DFT results

a-In-Zn-O (cation ratio In:Zn = 2:1), O atom (bonded to 3 In and 1 Zn; 3.60 Å from the defect) at interstitial H (charge -1; as H on metal; nearest metals Zn at 1.7 Å, In at 1.9 Å, Zn at 2.8 Å, Zn at 3.0 Å and Zn at 3.4 Å) by DFT (r2SCAN) (remark: not checked against measurements; a learned potential made the glass; usually not the lowest form at this charge; includes a lasting rearrangement of the glass; without the cell's charged background, about 0.2 eV higher per unit of positive charge; with the core hole its sign may differ) -> initial-state O 1s binding-energy shift (relative to its element's mean in the defect-free film) 0.11 eV, initial-state O 1s binding-energy shift (relative to the same atom without the defect) -0.12 eV
a Ge vacancy near the interface of HfO2 on Ge(001), 1.8 Å into the Ge from interface 1, the upper (001) face of Ge against HfO2, at a site bonded to 4 Ge by TASK (remark: one site in one model; one charge is only metastable; the defect moves or rebonds away from this site; includes a wider rearrangement of the stack; not converged with the cell's size; the same calculation in HSE06 missed its lab check) -> transition level above valence band of Ge (+2/+1) 1.12 eV, transition level above valence band of Ge (+2/-2) 0.82 eV
monoclinic zirconium(IV) oxide, La–vacancy complex (La_Zr–Vac_O), charge +2, spin 1/2, on the O site with 3 Zr at a mean 2.09 Å, about C1 symmetry, nucleus: Zr with 7 O at 2.07 to 2.22 Å, 4.37 Å from the atom with the most spin by r2SCAN on HSE06 geometries (remark: the isotropic part is numerically unsure by about 3 MHz; the isotropic part lacks core polarization; in a test radical the isotropic part was over 25% off the all-electron value) -> isotropic ⁹¹Zr hyperfine coupling a -3.86 MHz
Ru(CH3C(O)CHC(CH2)O)(acac)2(ads) → Ru(acac)2(ads) + CH3C(O)CHC(CH2)O(ads) on Ru(10-11), acac: acetylacetonate by harmonic transition-state theory on optB88-vdW//rev-vdW-DF2 (remark: the same calculation in rev-vdW-DF2 missed its lab check on barriers; close to its periodic image, so may depend on the cell's size) -> log10 of the forward rate constant in s⁻¹ (200 °C) 2.3, log10 of the forward rate constant in s⁻¹ (300 °C) 4.3, log10 of the forward rate constant in s⁻¹ (400 °C) 5.7
bare hexagonal La2O3(0001), ordered monolayer of the amine C6H7N (R-NH2 → RNH2*, R = phenyl), 3.74 molecules per nm², 2 per cell by r2SCAN+rVV10 on rev-vdW-DF2 geometries (remark: not checked against measurements) -> reaction energy per molecule (from the uncoated surface and the gas, negative if favourable) -1.09 eV
AlN (aluminium nitride), Hf–Ti complex (Hf_Al–Ti_Al), charge 0, spin 1, about C1 symmetry, nucleus: Ti with 4 N at 1.99 to 2.11 Å, part of the defect and with the most spin by PBEsol on HSE06 geometries -> net spin on the atom (in its Voronoi cell) 1.099 electrons
aqueous oxidation of the Ge-Ge bond of GeH-Ge at a corner of a ten-atom cage cut from germanium and capped with H, as on a (111) face (a cluster model of germanium) by HO2⁻, 3 further explicit waters, etchant at 1 mol/L, multistep oxidation by LC-ωPBE-D3(BJ)/SMD//B3LYP-D4 (remark: this method missed its lab check; no saddle was found, so a constrained structure stands in for it; in ωB97M-V/SMD it lies below a neighboring minimum, so is no barrier from that side) -> Gibbs energy of the first transition state relative to the separated reactants (Ge-O forms, 25 °C) 123.4 kJ/mol
hydroxylated (101) face of α-cristobalite SiO2 with 4.9 OH nm⁻² present as single silanols, band of the O-H stretch of OH bonded to Hf (the lower in wavenumber of 2 such; one mode per cell) at the reacting site after the step Hf-O-H* + SiH(NMe2)3 → Hf-O-SiH(NMe2)2* + HNMe2 (earlier: HfCl4 binds at O-H and loses Cl as HCl, then H2O replaces the grafted group's Cl with OH, releasing HCl (three times)), 1.6 nm² cell by r2SCAN+rVV10 (remark: the product may have lower forms) -> mean length of the stretching bonds 0.962 Å, Cartesian force constant between the bond's two atoms (along the bond) 49.8 eV/Å²
Co(EtCp)2 adsorbed on Si-terminated CoSi2(111) precovered with 2.7 N(CH3)2 per nm², 1.49 nm² cell by rev-vdW-DF2 -> longest C-C bond length within the adsorbate 1.53 Å, longest Co-C bond length within the adsorbate 2.08 Å
NbSi2 (space group P6222), Ru on Nb's site by RPBE on r2SCAN geometries (remark: not checked against measurements) -> solution energy (against bulk Ru and bulk Nb) 0.76 eV
the aqueous cleavage of the Si-Si bond of SiH(SiH3)F-SiH3 (a cluster model of silicon) by OH⁻, 3 further explicit waters, etchant at 1 mol/L, associative path by ωB97M-V/SMD//B3LYP-D4 (remark: this method missed its lab check; the change with temperature is unreliable) -> log10 of the Eyring rate per bond in s⁻¹ (80 °C, 1 mol/L of etchant) 6.9
α-AlF3(01-12) plus one AlF3 unit, ligand transfer F* + AlCl(CH3)2 → CH3* + AlFCl(CH3), which hands CH3 to the added Al atom (originally bonded to 5 F; already with 1 CH3 in place of as many F), 1.92 nm² cell by r2SCAN+rVV10 (remark: the saddle covers only part of the step) -> C-Al distance at the transition state (a bond that the reaction forms) 2.87 Å, Al-F distance at the transition state (a bond that the reaction forms) 1.84 Å, Al-C distance at the transition state (a bond that the reaction breaks) 1.99 Å, F-Al distance at the transition state (a bond that the reaction breaks, shorter of two) 1.76 Å, F-Al distance at the transition state (a bond that the reaction breaks, longer of two) 3.49 Å, lower bound on the transition state's imaginary frequency 57 cm-1
conversion of adsorbed CpRh(cod) into adsorbed CpRh(cyclo[CH2CH2CHCHCH2CHCHCH]) plus adsorbed H on rhodium (100), cod: 1,5-cyclooctadiene by harmonic transition-state theory on RPBE//rev-vdW-DF2 (remark: an adsorbate's ring lies on the surface, and has nearly left its metal) -> log10 of the backward rate constant in s⁻¹ (300 °C, per site at unit coverages) 0.9
Si dangling-bond defect backed by Ge, O and Si, one each, near the interface of HfO2/SiO2 on Si0.75Ge0.25(001) strained to Si, 0.6 Å into the Si0.75Ge0.25 from interface 1, the upper (001) face of Si0.75Ge0.25 against SiO2, total charge 0, reaction: Si• + H2O → Si-OH + H by LC-ωPBE (remark: one path at one site in one model; the released atom ends up bonded, not free; an end point may not be fully relaxed; the path dips below its start; the path dips below its end; the products have a lower arrangement; not checked against measurements) -> reaction energy (final less initial state) -0.13 eV
H diffusing outward at the Ti(0001) surface, 1.9 H atoms/nm², from its most stable site up to 2.15 Å deep to that on the surface by r2SCAN+rVV10 on rescaled rev-vdW-DF2 geometries (remark: the same calculation in rev-vdW-DF2 missed its lab check; magnetic, but relaxed without spin) -> overall barrier (without zero-point energy) 0.39 eV
a-Ga-Zn-O (cation ratio Ga:Zn = 1:2), Zn atom (bonded to 3 O and 1 H; to 4 O without the defect; 1.70 Å from the defect) at an O vacancy holding one H (charge -1; as H on metal; the missing O was bonded to 4 Zn; nearest metals Zn at 1.7 Å, Zn at 2.0 Å, Zn at 2.3 Å, Zn at 2.7 Å and Zn at 3.3 Å) by LAK on r2SCAN geometries (remark: such values missed their lab check; a learned potential made the glass; it may ionize in a larger cell; metals trap two of the electrons, and in HSE06 such forms are almost never as stable as charge +1; includes a lasting rearrangement of the glass) -> quadrupole coupling C_Q of ⁶⁷Zn 22.0 MHz
interstitial H in amorphous In-Ga-Zn-O with an In:Ga:Zn atomic ratio of 4:2:3, 168-atom sample no. 5 by HSE06 (relaxed in HSE06) + transition-state theory with r2SCAN prefactors (remark: a learned potential made the glass; the activation energy is too high, to judge by measurements) -> log10 of the diffusivity's Arrhenius prefactor in cm²/s (charge +1, 100 to 400 °C) -0.5
bare β-Si3N4 (10-10) surface, C atom (bonded to 2 H, C and Zn; C-C 1.53 Å, C-Zn 1.99 Å) of intact adsorbed ZnEt2, coverage 0.76 per nm² by PBEsol ΔSCF on r2SCAN+rVV10 geometries (remark: not checked against measurements; at best metastable, as a reacted form is lower) -> core-level C 1s binding-energy shift (relative to C bonded to 2 H, C and Zn in gaseous ZnEt2) -1.60 eV
polar orthorhombic (Pca21) ZrO2 with Y on 6.25% of the cation sites and W on 3.12% of the cation sites, stress-free, one quasi-random Zr29Y2WO64 cell, lowest unconstrained path found for polarization reversal in 32 formula units by DFT (r2SCAN) (remark: not checked against measurements) -> switching barrier 20.4 meV per formula unit
gas-phase dissociation Mo(CO)5(thf)⁺ → Mo(CO)4(thf) + CO⁺, thf: tetrahydrofuran by ωB97M-V//ωB97X-D3(BJ) (remark: not checked against measurements; far from the other functionals) -> dissociation energy at 0 K 8.72 eV
gas-phase ligand exchange WOF4 + (CH3)3CNH2 → WO((CH3)3CNH)F3 + HF by PW6B95-D3(BJ)//ωB97X-D3(BJ) (remark: the same calculation in ωB97M-V missed its lab check on activation energies) -> activation enthalpy at 298 K (from separated reactants, singlet path) 18.6 kJ/mol
nonpolar o-phase (Pbcn) Hf0.5Zr0.5O2 (111) film with 2 layers of metal ions and vacuum on both sides, indexed on a 4.9 × 5.7 × 5.2 Å cell, Hf and Zr in alternate planes, bare by r2SCAN+rVV10 (remark: not checked against measurements; it may have no barrier to the lower form; only metastable) -> effective coordination number in cation layer 1 (counted from the face with the higher vacuum level) 4.8, effective coordination number in cation layer 2 (counted from the face with the higher vacuum level) 5.1
non-crystalline In–Ga–Zn oxide with [In]:[Ga]:[Zn] = 2:1:1, Ga atom (bonded to 4 O; 3.75 Å from the defect) at an O vacancy holding two H (charge 0; as two H on metals; the missing O was bonded to 3 In; nearest metals In at 1.9 Å, In at 2.1 Å, In at 2.3 Å, In at 3.1 Å and Ga at 3.4 Å) by HSE06 on r2SCAN geometries (remark: such values missed their lab check; a learned potential made the glass) -> quadrupole coupling C_Q of ⁷¹Ga 12.0 MHz
α-Al2O3 (space group R-3c), Cr on Al's site, charge +1, spin 1, about C1 symmetry, nucleus: Al with 6 O at 1.85 to 1.96 Å, 3.27 Å from the atom with the most spin by r2SCAN on HSE06 geometries (remark: the isotropic part lacks core polarization) -> isotropic ²⁷Al hyperfine coupling a 5.62 MHz, axial ²⁷Al hyperfine coupling b (A∥ = a + 2b) 0.88 MHz
AlAs (aluminium arsenide), Si–vacancy complex (Si_Al–Vac_Al), in its lowest form at each charge by DFT (r2SCAN) (remark: not checked against measurements) -> lowest principal value of the elastic dipole (positive if it expands the crystal) (charge -1, Fermi level at the valence band top) -11.0 eV, middle principal value of the elastic dipole (positive if it expands the crystal) (charge -1, Fermi level at the valence band top) -5.1 eV, highest principal value of the elastic dipole (positive if it expands the crystal) (charge -1, Fermi level at the valence band top) -4.0 eV
zinc-blende GaAs (space group F-43m), As on Ga's site next to B on Ga's site, in its lowest form at each charge by hybrid DFT (HSE06) -> change in formation energy at a hydrostatic volume change of -1.5% (charge +1, Fermi level at the valence band top) -103 meV, change in formation energy at a hydrostatic volume change of +1.5% (charge +1, Fermi level at the valence band top) 98 meV, change in formation energy at -2% biaxial strain in the (001) plane in the most favourable orientation (charge +1, Fermi level at the valence band top) -112 meV, change in formation energy at +2% biaxial strain in the (001) plane in the most favourable orientation (charge +1, Fermi level at the valence band top) 238 meV, change in formation energy at -1% strain under uniaxial stress along [110] in the most favourable orientation (charge +1, Fermi level at the valence band top) -3 meV, change in formation energy at +1% strain under uniaxial stress along [110] in the most favourable orientation (charge +1, Fermi level at the valence band top) 24 meV
monoclinic hafnium(IV) oxide (space group P2_1/c), Ti–Li complex (Ti_Hf–Li_i), net spin 0 μB at charge +1 and 1 μB at charge 0 by DD-r2SCAN (remark: such values missed their lab check) -> vertical emission energy if radiative (electron capture at charge +1) 1.74 eV, vertical photoionization energy (electron release from charge 0) 3.96 eV
reaction Cu(CH3C(O)CHC(CH2)O)(P(CH3)3)* → Cu(P(CH3)3)* + CH3C(O)CHC(CH2)O* on Al/Cu-terminated θ-CuAl2(101) by rev-vdW-DF2 (remark: the saddle has no imaginary mode on a rigid slab; DFT didn't follow the whole path; an earlier saddle may be higher) -> Cu-O distance in the transition state (breaking bond) 2.41 Å, net Bader charge on the adsorbate in the transition state -1.72 e, zero-point correction to the forward barrier -0.02 eV
SiCl3CH2CHCH2* dissociation to CH2CHCH2* and SiCl3* on the mixed Ni/Si termination of NiSi(010) (b < a < c setting) by harmonic transition-state theory on rev-vdW-DF2 (remark: this method missed its lab check on barriers; DFT didn't follow the whole path) -> log10 of the forward rate constant in s⁻¹ (200 °C) 3.0, log10 of the forward rate constant in s⁻¹ (300 °C) 4.6, log10 of the forward rate constant in s⁻¹ (400 °C) 5.7, log10 of the backward rate constant in s⁻¹ (300 °C, per site at unit coverages) 2.2, log10 of the reaction probability per collision from the gas (300 °C) 0.0
the reaction CH3CHCH2* → CH3CHCH* + H* on Al-terminated NiAl(100) by harmonic transition-state theory on optB88-vdW//rev-vdW-DF2 (remark: the same calculation in rev-vdW-DF2 missed its lab check on barriers) -> log10 of the forward rate constant in s⁻¹ (200 °C) 1.7, log10 of the forward rate constant in s⁻¹ (300 °C) 3.8, log10 of the forward rate constant in s⁻¹ (400 °C) 5.2, log10 of the backward rate constant in s⁻¹ (300 °C, per site at unit coverages) 3.4, log10 of the reaction probability per collision from the gas (300 °C) 0.0
wurtzite ZnO (space group P63mc), Ag on Zn's site next to Mg on Zn's site, charge 0, spin 1/2, about C1 symmetry, nucleus: Ag with 4 O at 2.08 to 2.29 Å, part of the defect and with the most spin by hybrid DFT (HSE06) (remark: transition-metal guests' couplings missed their lab check; the orbital term is left out, and may be large) -> principal ¹⁰⁷Ag hyperfine value (smallest in size) 6.35 MHz, principal ¹⁰⁷Ag hyperfine value (middle in size) 70.8 MHz, principal ¹⁰⁷Ag hyperfine value (largest in size) 99.8 MHz, core-polarization part of the isotropic ¹⁰⁷Ag hyperfine coupling 16.4 MHz
polar Pca2₁ ZrO2 containing Gd on 12.5% of cation sites together with compensating O-site vacancies on 3.12% of O sites, clamped to the polar phase's (111) plane at 0% biaxial strain, in its own lowest orientation, one quasi-random Zr28Gd4O62 cell by DFT (r2SCAN) (remark: not checked against measurements; a more distorted form of the stress-free polar phase is lower) -> energy relative to the polar Pca21 film 0.0 meV per formula unit